First-principles data

Compound & Symmetry & Method & Result \\
\hline
rhombohedral Y$_{5}$BiP$_{4}$ & #166 & DFT (r2SCAN) & Bader partial charge averaged over Y sites 1.82 e; Bader partial charge averaged over Bi sites -1.47 e; Bader partial charge averaged over P sites -1.90 e \\
triclinic C$_{8}$H$_{4}$Cl$_{12}$CuN$_{6}$ & #2 & r2SCAN+rVV10 shifted to the HSE06 gap & direct-transition absorption onset at α = 1 × 10⁴ cm⁻¹ 4.06 eV; calculated offset of the absorption onset above the band gap 0.22 eV; direct-transition absorption onset at α = 10 × 10⁴ cm⁻¹ 4.85 eV; 589 nm absorption coefficient due to k-conserving transitions 0.00 per μm; ideal PCE at 0.5 μm absorber thickness (direct transitions only) 0.0 % \\